Computed values

compound & system & method & remark & areal density of contacts from the film's Zr to the electrode's Ti [per nm²] & shortest length of contacts from the film's Zr to the electrode's Ti [Å] & mean length of contacts from the film's Zr to the electrode's Ti [Å] \\
\hline
a shorted capacitor of polar (Pca21) Hf0.5Zr0.5O2 (001) between N-ended TiN(111) electrodes & 4 cation planes thick, ordered alloy, rock-salt TiN strained to fit the film, abrupt single-domain model, polarization counted from cubic fluorite, polarity named as it started, at the interface that the polarization points away from & r2SCAN+rVV10 & not checked against measurements; the film didn't stay uniform, so its phase and any polarization are only the starting ones; an electrode reconstructed; the film reconstructed here & 6.3 & 3.31 & 3.69 \\